Calculated properties

r2SCAN predicts that NbFeRuAl (space group P4/nmm) has a density of 8.41 g cm⁻³, an energy relative to competing phases of 28 meV atom⁻¹ and a cohesive energy of the solid of 5.71 eV/atom.

HSE06 gives Zr$_{2}$Co$_{2}$SnTe (space group I$\bar{4}$2d) a computed energy band gap of 1.4 eV.